Computed values

Formula & Functional & Remark & Distance to the nearest Cu atom (at its lowest site) [Å] & Height above the clean surface's outermost atom (at its lowest site) [Å] & Bader charge (at its lowest site) [e] & Magnitude of its Hirshfeld spin moment (at its lowest site) [μB] \\
\hline
a single W adatom on Cu(111) with Zn in a quarter of its top layer & r2SCAN+rVV10 & the added element's arrangement is assumed & 2.48 & 1.80 & 0.25 & 3.55 \\